Computed values

diamond cubic Si (Fd-3m), Pd on Si's site, charge -1, spin 1/2, about C1 symmetry, nucleus: Si with 4 Si at 2.34 to 2.36 Å, 3.85 Å from the atom with the most spin | hybrid DFT (HSE06) (remark: not the lowest state that a search found; the ground state is unsure; rough, as it's sensitive to the k-mesh; the isotropic part lacks core polarization) | smallest-magnitude principal value of the ²⁹Si hyperfine tensor: -20.4 MHz | middle principal silicon-29 HFC value by magnitude: -22.2 MHz | silicon-29 hyperfine interaction along the principal axis of strongest coupling: -31.7 MHz